Calculated properties

Within PBEsol, orthorhombic Ni₅PtFe₂ (Pmmm, No. 47) (-3.6% biaxial strain parallel to (100), zero out-of-plane strain) is found to have a mean nearest-neighbour distance of 2.396 Å, a shortest Fe–neighbor distance in the first coordination shell of 2.360 Å and a longest Fe bond length in the first coordination shell of 2.535 Å.
Within PBEsol, rhombohedral ZnMg₆O₇ (R3̄m, No. 166) (-2.25% biaxial strain parallel to (101̄0), zero out-of-plane strain) is found to have a mean nearest-neighbour distance of 2.066 Å, a shortest Mg–neighbor distance in the first coordination shell of 2.054 Å and a longest Mg bond length in the first coordination shell of 2.094 Å.
A sheet of MgCdCl₄ (under an in-plane biaxial strain of +0.8%) was studied in PBE, where its mean nearest-neighbour distance equals 2.566 Å, its thickness between the outermost atoms equals 2.824 Å, its shortest Cl–neighbor distance in the first coordination shell equals 2.542 Å and its longest Cl bond length in the first coordination shell equals 2.676 Å.
ilmenite NaSbO3 (R-3) (+1% biaxial strain in the (0001) plane, other dimensions held) was studied in PBEsol, where its mean nearest-neighbour distance equals 2.074 Å, its shortest Sb–neighbor distance in the first coordination shell equals 2.008 Å and its longest Sb bond length in the first coordination shell equals 2.036 Å.
Within PBE+D3(BJ), trigonal Pt₃V₂SSe₉ (P3m1, No. 156) (+1.5% shear, axes [0001] and [11̄00]) is found to have a mean nearest-neighbour distance of 2.499 Å, a shortest Pt–neighbor distance in the first coordination shell of 2.497 Å and a longest Pt bond length in the first coordination shell of 2.505 Å.
cubic FeCa₂TeO₆ (Fm3̄m, No. 225) (constrained to the Sr₂FeTeO₆ lattice) was studied in PBEsol, where its mean nearest-neighbour distance equals 2.163 Å and its average Ca-site bond length (12 nearest neighbors) equals 2.827 Å.
Within PBEsol, orthorhombic SnS (Pnma, No. 62) (+3% biaxial strain parallel to (100), zero out-of-plane strain) is found to have a mean nearest-neighbour distance of 2.633 Å, a shortest S–neighbor distance in the first coordination shell of 2.633 Å and a longest S bond length in the first coordination shell of 2.692 Å.
Within PBE, hexagonal SnLa₂ (P6₃/mmc, No. 194) (constrained to the La₂Pb lattice) is found to have a mean nearest-neighbour distance of 3.377 Å and an average Sn-site bond length (11 nearest neighbors) of 3.587 Å.
hexagonal TaWS₄ (P6̄m2, No. 187) (constrained to the WReS₄ lattice) was studied in rev-vdW-DF2, where its mean nearest-neighbour distance equals 2.430 Å and its average Ta-site bond length (6 nearest neighbors) equals 2.445 Å.
Within PBE+D3(BJ), hexagonal MoW₃S₈ (P6̄m2, No. 187) (+2.4% axial strain along [0001] at fixed cross-section) is found to have a mean nearest-neighbour distance of 2.407 Å, a shortest W–neighbor distance in the first coordination shell of 2.409 Å and a longest W bond length in the first coordination shell of 2.409 Å.
Within PBEsol, VMnNi6 (Pmm2) (+1.5% shear strain between [010] and [100]) is found to have a mean nearest-neighbour distance of 2.448 Å, a shortest Ni–neighbor distance in the first coordination shell of 2.443 Å and a longest Ni bond length in the first coordination shell of 2.514 Å.
tetragonal Ga₅CuSe₈ (P4̄2m, No. 111) (-3.6% axial strain along [110] at fixed cross-section) was studied in PBEsol, where its mean nearest-neighbour distance equals 2.400 Å, its shortest Se–neighbor distance in the first coordination shell equals 2.378 Å and its longest Se bond length in the first coordination shell equals 2.478 Å.
CuO (P4/nmm) (on the lattice of SnO) was studied in rev-vdW-DF2, where its mean nearest-neighbour distance equals 1.944 Å and its average Cu-site bond length (4 nearest neighbors) equals 1.944 Å.
Within PBE+D3(BJ), trigonal AlLaO₃ (P3m1, No. 156) (constrained to the GdAlO₃ lattice) is found to have a mean nearest-neighbour distance of 2.021 Å and an average La-site bond length (6 nearest neighbors) of 2.335 Å.
Within PBEsol, orthorhombic CrW₂S₆O₃ (Cmmm, No. 65) (constrained to the W₂MoS₆O₃ lattice) (remark: doubtful) is found to have a mean nearest-neighbour distance of 2.102 Å and an average Cr-site bond length (2 nearest neighbors) of 1.886 Å.
Within r2SCAN, tetragonal MnO₂ (P4₂nm, No. 102) (+3% biaxial strain parallel to (001), zero out-of-plane strain) is found to have a mean nearest-neighbour distance of 1.886 Å, a shortest O–neighbor distance in the first coordination shell of 1.886 Å and a longest O bond length in the first coordination shell of 1.958 Å.
Within PBEsol, a sheet of Bi3SbTe6 (-1.5% biaxial strain in its plane) is found to have a mean nearest-neighbour distance of 3.025 Å, a thickness between the outermost atoms of 7.604 Å, a shortest Bi–neighbor distance in the first coordination shell of 3.008 Å and a longest Bi bond length in the first coordination shell of 3.230 Å.
Within LDA, monoclinic Al₂Ga₂N₃As (Cm, No. 8) (+3% biaxial strain parallel to (010), zero out-of-plane strain) is found to have a mean nearest-neighbour distance of 2.022 Å, a shortest Al–neighbor distance in the first coordination shell of 1.950 Å and a longest Al bond length in the first coordination shell of 2.199 Å.
Within PBEsol, a sheet of SnO₂ is found to have a mean nearest-neighbour distance of 2.103 Å, a thickness between the outermost atoms of 2.015 Å, a unit-cell edge length a of 3.197 Å and an average O-site bond length (3 nearest neighbors) of 2.103 Å.
Within LDA, monoclinic SnNiCu₂ (Pm, No. 6) (+3% shear, axes [001] and [010]) is found to have a mean nearest-neighbour distance of 2.541 Å, a shortest Ni–neighbor distance in the first coordination shell of 2.523 Å and a longest Ni bond length in the first coordination shell of 2.802 Å.
Within PBEsol, a sheet of SnGeSe₄ (constrained to the SnGeS₄ lattice) is found to have a mean nearest-neighbour distance of 2.554 Å, a thickness between the outermost atoms of 3.245 Å and an average Se-site bond length (3 nearest neighbors) of 2.586 Å.
orthorhombic SnPb₂S₂Se (Imm2, No. 44) (+3% biaxial strain parallel to (001), zero out-of-plane strain) was studied in PBEsol, where its mean nearest-neighbour distance equals 2.960 Å, its shortest S–neighbor distance in the first coordination shell equals 2.925 Å and its longest S bond length in the first coordination shell equals 3.052 Å.
monoclinic PdPt₃Si₄ (Pm, No. 6) (+2% axial strain along [100] at fixed cross-section) was studied in PBE, where its mean nearest-neighbour distance equals 2.452 Å, its shortest Si–neighbor distance in the first coordination shell equals 2.440 Å and its longest Si bond length in the first coordination shell equals 2.921 Å.
Within PBEsol, cubic W₃Ni (Fm3̄m, No. 225) (constrained to the TaW₃ lattice) is found to have a mean nearest-neighbour distance of 2.754 Å and an average Ni-site bond length (8 nearest neighbors) of 2.754 Å.